DFT results

compound, symmetry, system, method, largest local d moment surviving at long times in the paramagnet [μB], largest instantaneous d-shell magnetic moment [μB], mass enhancement factor
monoclinic FeCo3B4, Pm, -0.75% uniaxial strain along [010], PBEsol+DMFT, 0.568, 1.767, 1.625